Computed values

We ran r2SCAN meta-GGA on P at the Σ13 (431)[-111] symmetric tilt grain boundary in fcc Cu (one solute atom per 0.98 nm²) (remark: only its sign was checked against measurements) and found that its free-surface minus interface segregation energy per solute atom (Rice-Wang, negative = embrittling), with the most stable site on either fracture surface is -0.71 eV and its change in the Griffith work of interfacial separation due to the solute (most stable site on either fracture surface) is -0.12 J/m^2.